Calculated properties

AlAs (aluminium arsenide) [F-43m, #216] (in shear on (111) along [11-2], other stresses relaxed) was studied in r2SCAN, where its relative change in shear-plane spacing at 42% shear strain equals -2.5 %, its relative change in shear-plane spacing at 45.5% shear strain equals -3.0 % and its relative change in shear-plane spacing at 49% shear strain equals -3.5 %. The reaction C6H6N* + H2O → aniline + OH* at a full inhibitor layer of aniline (bound by aniline → C6H6N* + ½ H2; 1.9 per nm²) on pristine Ru(0001) (1.57 nm² cell, gas at 10 Pa) was studied in transition-state theory on rev-vdW-DF2//r²SCAN+rVV10 (remark: r2SCAN+rVV10 missed its lab check on layers' densities and losses), where its common logarithm of the rate coefficient for the reverse process (per second) at 250 °C equals 12.7, its Arrhenius activation energy for desorption of the gaseous product at 250 °C equals 2.70 eV, its log10 k in s⁻¹ for the product desorption step at 250 °C equals -6.3 and its decadic logarithm of the reaction probability per incident molecule at 250 °C equals -15.4. V_O with added H near the a-SiO2/a-InGaZnO4 interface (model 2) (3.2 Å into the amorphous InGaZnO4 from interface 1) was studied in HISS (remark: one site in one model; the glass itself may hold the carrier; the passivant doesn't stay bonded at the defect; includes a wider rearrangement of the stack; an unsure charge correction; the same calculation in HSE06 missed its lab check), where its defect level (+3/+1) above E_V of a-InGaZnO4 equals 3.15 eV. Within HSE06 ΔSCF on r²SCAN+rVV10 geometries, a surface Zr atom (bonded to 6 O, and to N of the adsorbate; 1.8 Å below the adsorbate-free surface's top heavy atom) beside intact adsorbed aniline on surface-hydroxylated m-ZrO2(-111) (4.5 OH_br/nm²) (coverage 0.75 per nm²) (remark: its lab check passed, but had no case like this; a bond of the surface opens; less sure for a transition metal in a compound) is found to have a zirconium 3d5/2 core-electron binding energy shift (ΔCEBE) from the same level in the substrate of -0.03 eV. A substitutional tungsten dopant (W_C) in C (carbon) [Fd-3m, #227] (neutral, 2 unpaired electrons) was studied in r²SCAN + T-matrix and Boltzmann transport (remark: this method missed its lab check; leaves out scattering by the defect's spin or reorientation; rough, as it's largely extrapolated to long waves), where its κ_ph (T = 300 K, n_def = 1 × 10²¹ cm⁻³) equals 77.5 W/m-K. Within PBEsol + transition-state theory with r²SCAN vibrations, complex of one Ru atom on an Al site and one Al vacancy in Al3 Ru2 [I4/mmm, #139] (remark: the same calculation in r2SCAN missed its lab check on diffusion in compounds; its lowest form is Ru vacancy plus 2 × Ru on Al's site; uses lower magnetic states in which it wasn't relaxed) is found to have a log10 of the defect diffusivity in the basal plane in cm²/s at 300 °C of -12.5. Within scalar-relativistic MP2, an isolated system of one neutral germanium atom and one neutral xenon atom (lowest electronic state found, relative to the separate atoms) (remark: not checked against measurements) is found to have an interatomic potential energy U(r) at r = 0.7 Å of 839.6 eV, an interatomic potential energy U(r) at r = 0.8 Å of 511.2 eV, an interatomic potential energy U(r) at r = 0.9 Å of 315.3 eV, an interatomic potential energy U(r) at r = 1 Å of 201.1 eV, an interatomic potential energy U(r) at r = 1.1 Å of 133.0 eV and an interatomic potential energy U(r) at r = 1.2 Å of 90.38 eV. Within r2SCAN, an O atom (bonded to 3 In; 3.18 Å from the defect) at an O vacancy (charge +2; the missing O was bonded to 2 In and 1 Ga; nearest metals In at 2.1 Å, In at 2.4 Å, Ga at 2.6 Å, Ga at 3.6 Å and In at 3.7 Å) in amorphous indium-gallium oxide (1:1 In:Ga) (remark: not checked against measurements; a learned potential made the glass; includes a lasting rearrangement of the glass; without the cell's charged background, about 0.2 eV higher per unit of positive charge; with the core hole its sign may differ) is found to have an initial-state ΔBE(O 1s) vs. the O mean in the defect-free film of -0.45 eV and an O 1s binding energy shift in the initial-state approximation, relative to the same atom without the defect of 0.02 eV. Within RPBE, off-center Cl on Mo's site in Mo5Si3 [I4/mcm] (the 4b Mo site) (remark: not checked against measurements) is found to have an E_f − E_f,min for Cl sites, Mo-rich limit bounded by zero native defect formation energy of 0.97 eV, an E_f − E_f,min for Cl sites, Si-rich limit bounded by zero native defect formation energy of 0.00 eV and a defect formation energy relative to the lowest-energy Cl site, with chemical potentials halfway between their extremes of 0.00 eV. Within PBEsol on HSE06 geometries, Cu on Ga's site in β-Ga2O3 [C2/m] (charge -1, spin 1/2, on the Ga site with 6 O at a mean 2.00 Å, about C1 symmetry, nucleus: O with 2 Ga at 1.80 to 1.89 Å and 1 Cu at 2.05 Å, 2.05 Å from the atom with the most spin) (remark: the sign means little, as η is near 1) is found to have a nuclear quadrupole coupling constant of ¹⁷O of -4.28 MHz. the gas-phase dissociation TiCl3(acac)⁻ → TiCl3⁻ + acac (acac: acetylacetonato) was studied in ωB97M-V//ωB97X-D3(BJ) (remark: not checked against measurements; far from the other functionals), where its dissociation energy at 0 K equals 3.96 eV. Within r2SCAN, an O atom (bonded to 4 In; 3.07 Å from the defect) at interstitial H (charge -1; as a hydroxyl; nearest metals In at 2.3 Å, In at 2.7 Å, Zn at 2.8 Å, In at 2.8 Å and Zn at 3.0 Å) in amorphous indium-zinc oxide (1:1 In:Zn) (remark: not checked against measurements; a learned potential made the glass; it may ionize in a larger cell; metals trap two of the electrons, and in HSE06 such forms are almost never as stable as charge +1; includes a lasting rearrangement of the glass; without the cell's charged background, about 0.2 eV higher per unit of positive charge; with the core hole its sign may differ) is found to have an initial-state ΔBE(O 1s) vs. the O mean in the defect-free film of -0.06 eV and an O 1s binding energy shift in the initial-state approximation, relative to the same atom without the defect of 0.01 eV. Within PBEsol at r²SCAN's lattice, a nitrogen substitutional on oxygen paired with a tantalum substitutional on hafnium (N_O–Ta_Hf) in monoclinic hafnium dioxide [P21/c, #14] (charge 0, at a 4-fold site of O, C1 symmetry) is found to have a d(N–Ta) at the defect of 1.983 Å. Si on B's site in free-standing monolayer h-BN was studied in HSE06 (remark: depends on the cell's size; not checked against measurements), where its formation energy when neutral (from diamond-structure Si and α-B) equals 3.10 eV. Hydrogen at an interstitial site paired with interstitial oxygen (H_i–O_i) in α-quartz silicon(IV) oxide [P3221, #154] (net spin 0 μB at charge +1 and 1 μB at charge 0, in a metastable form at charge 0) was studied in HSE06 (remark: a lower electronic state was found; the carrier changes its orbital on the way; one vibration describes it poorly; from an extrapolated curve; such barriers missed their lab check, and real ones can be far lower), where its classical electron capture barrier at charge +1 from the configuration coordinate diagram equals 0.00 eV. Within DD-PBE0, oxygen interstitial in a-In2O3 (at a site where it rests at charge 0 as a peroxide ion, with O bonded to In at 2.22 Å, In at 2.28 Å, In at 2.34 Å, and O bonded to In at 2.15 Å, In at 2.51 Å) (remark: a learned potential made the glass; not checked against measurements, and a related check on crystals missed; a single hole may be bound too weakly; one site in one model) is found to have a (0/−) thermodynamic transition level below the conduction band edge of 0.43 eV, a (−/2−) thermodynamic transition level below the conduction band edge of 0.93 eV, a (0/−) thermodynamic transition level above the valence band edge of 2.18 eV and a (−/2−) thermodynamic transition level above the valence band edge of 1.67 eV. Within LAK on r²SCAN geometries, an In atom (bonded to 5 O; to 6 O without the defect; 2.42 Å from the defect) at an O vacancy (charge +2; the missing O was bonded to 2 In, 1 Ga and 1 Zn; nearest metals Zn at 2.0 Å, In at 2.4 Å, Ga at 2.6 Å, In at 2.8 Å and Zn at 3.2 Å) in a-InGaZnO4 (cooling rate 3 K/ps) (remark: such values missed their lab check, which had only other elements; a learned potential made the glass) is found to have a ¹¹⁵In NMR quadrupolar coupling parameter C_Q of 253 MHz. The reaction Ru(tmm)(CO)3 → C7H5O3Ru* + H* (by C-H scission; Ru(tmm)(CO)3 = tricarbonyl(trimethylenemethane)ruthenium) at a full inhibitor layer of ethanol (bound by EtOH → C2H5O* + ½ H2; 5.9 per nm²), less one molecule per cell, on pristine Mo(110) (1.54 nm² cell) was studied in rev-vdW-DF2//r²SCAN+rVV10 (remark: not checked against measurements; a lower path may exist; the inhibitors move aside, over an unknown barrier; the reference layer relaxed to a lower form; the top may be a constrained point on the way into the layer), where its ΔE_TS (vs. separated reactants) equals 0.62 eV and its ΔE_TS, inhibited minus uninhibited surface, each at its best site equals 5.23 eV. Sc lattice sites left vacant at random in Al3Sc (scandium trialuminide) [Pm-3m, #221] (5.8 per 100 lattice sites, or 23% of the Sc sites, atoms at rest, averaged over directions) was studied in PBEsol + Kubo-Greenwood (remark: not checked against measurements), where its residual electrical resistivity equals 58.8 μΩ cm and its residual resistivity per unit defect concentration equals 10 μΩ cm per % of sites. a twofold-coordinated N with a dangling bond (bonded to two Si) near Si3N4/GaN interfaces on polar GaN faces (5.5 Å into the amorphous Si3N4 from interface 1, the Ga face, (0001), of GaN against Si3N4, total charge 0, reaction: N• + H2 → N-H + H) was studied in r²SCAN+rVV10 (remark: one path at one site in one model; the released atom ends up bonded, not free; not checked against measurements), where its reverse barrier equals 1.08 eV. A copper substitutional on silicon (Cu_Si) in 4H-carborundum (4H polytype, charge +1, spin 1, on the hexagonal site of Si, about C1 symmetry, nucleus: Cu with 4 C at 2.00 to 2.02 Å, part of the defect, 2.01 Å from the atom with the most spin) was studied in r²SCAN on HSE06 geometries, where its spin-up minus spin-down electron count in the atom's Voronoi cell equals 0.450 electrons. gaseous ZrF4(OMe2) (name: (dimethyl ether)tetrafluorozirconium) was studied in ωB97M-V//ωB97X-D3(BJ), where its E⁺(R_cation) − E⁺(R_neutral) for a cation made of weakly interacting fragments equals -1.19 eV. Within rev-vdW-DF2 with HSE06 band edges, a chlorine substitutional on nitrogen (Cl_N) in Si2ON2 (disilicon dinitride oxide) [Cmc21, #36] (with the pure elements as reservoirs) (remark: not converged with the cell's size; not checked against measurements) is found to have a formation energy with the Fermi level at midgap of 4.93 eV and a stable charge state q at midgap E_F of 0.00 e. the reaction Cu(C2H4)* → Cu* + C2H4* on Al-terminated θ-CuAl2(001) was studied in rev-vdW-DF2 (remark: this method missed its lab check), where its E_TS − E_IS, with the adsorbed reactant as initial state equals 0.18 eV. Within HSE06, monoclinic (P21/c) HfO2 with Sc on 6.25% of the cation sites, compensating vacancies on 1.56% of the O sites and uncompensated vacancies on 1.56% of the O sites (stress-free, one quasi-random Hf30Sc2O62 cell) (remark: not checked against measurements) is found to have a smallest of the three pseudocubic lattice parameters of 5.130 Å, a median of the three pseudocubic lattice parameters of 5.164 Å and a largest pseudocubic lattice parameter of 5.295 Å. Within r2SCAN, HfO2 (polar orthorhombic Pca2₁) doped with Ba on 3.12% of the cation sublattice and charge-balanced by vacancies on 1.56% of O sites ((001) film at +2% biaxial strain, one quasi-random Hf31BaO63 cell, lowest unconstrained path found for polarization reversal in 32 formula units) (remark: not checked against measurements; the path passes a structure below both polar states; its saddle is one of uniform reversal) is found to have a ΔE_sw (switching barrier) of 17.1 meV per formula unit. Within r²SCAN on HSE06 geometries, a substitutional platinum dopant paired with hydrogen at an interstitial site (Pt_Si–H_i) in diamond cubic elemental silicon (charge 0, spin 1/2, about Cs symmetry, nucleus: Si with 4 Si at 2.36 to 2.38 Å, 3.89 Å from the atom with the most spin, mean of 2 alike) (remark: the isotropic part lacks core polarization) is found to have a Si-29 contact hyperfine constant of -17.1 MHz and a ²⁹Si anisotropic HFCC A_aniso (A∥ = A_iso + 2A_aniso) of -2.93 MHz. Within r2SCAN, polar orthorhombic (Pca21) Hf0.5Zr0.5O2 with Ce on 9.38% of the cation sites (stress-free, one quasi-random Zr15Hf14Ce3O64 cell, uniform polarization reversal with oxygen crossing the cation planes, through Pbcm) (remark: the same calculation in r2SCAN+rVV10 missed its lab check; real films switch at far lower fields) is found to have an E_c,int from the path's maximum slope, forward direction of 15.6 MV/cm and an intrinsic E_c from the steepest slope of the path (backward) of 15.6 MV/cm. Within harmonic transition-state theory on rev-vdW-DF2, the elementary step H2* → 2H* on the Rh(211) surface (remark: this method missed its lab check on barriers; it probably has a faster way to split) is found to have a decadic logarithm of the forward rate coefficient in s⁻¹ at 200 °C of 13.0, a decadic logarithm of the forward rate coefficient in s⁻¹ at 300 °C of 13.1, a decadic logarithm of the forward rate coefficient in s⁻¹ at 400 °C of 13.1, a log10(k_rev/s⁻¹) at 300 °C, per site at unit coverages of 8.8 and a common logarithm of the reaction probability per molecule striking the surface from the gas at 300 °C of 0.0. Chlorine at an interstitial site (Cl_i) in YAG (yttrium aluminium garnet) [Ia-3d, #230] was studied in r²SCAN with HSE06 band edges + a polaron self-interaction correction (remark: a lower state may be missing; a charge may not be stable; the guest may have taken a host atom's site), where its zero-phonon line (ZPL) for electron capture at q = 0 equals 3.19 eV, its reorganisation energy λ for electron capture by a centre of charge 0 equals 1.81 eV, its mean phonon energy ħω for electron capture at q = 0 equals 73 meV, its lower limit of the Huang-Rhys parameter for electron capture at q = 0 equals 24.9, its classical barrier for electron capture by multiphonon emission at a center of charge 0 equals 0.26 eV and its spectral width of the emission at T = 300 K (e⁻ capture, initial q = 0) equals 0.91 eV. One impact of a neutral 25 eV He atom on pristine W(100) (incident along the normal, on a line that passes 0.42 Å from W at the top and 1.76 Å from W 1.5 Å below the top, slab at 0 K, depths below the host's highest atom, negative above it) was studied in r²SCAN molecular dynamics (remark: one trajectory, not a mean), where its projectile nearest-neighbour distance after 0.4 fs equals 3.50 Å, its projectile nearest-neighbour distance after 2.2 fs equals 2.85 Å, its projectile nearest-neighbour distance after 4.1 fs equals 2.21 Å, its projectile nearest-neighbour distance after 6 fs equals 1.58 Å, its projectile nearest-neighbour distance after 8.5 fs equals 1.02 Å and its projectile nearest-neighbour distance after 11 fs equals 1.55 Å. Within RPBE//r²SCAN+rVV10, the reaction Zn* + TMEDA(g) → Zn(TMEDA)* (TMEDA = tetramethylethylenediamine) at a top Zn atom (originally bonded to 4 Cl) on (100) face of ZnCl2 in the δ phase (1.82 nm² cell) (remark: not checked against measurements) is found to have a ligand uptake energy (negative = exothermic) of 0.40 eV.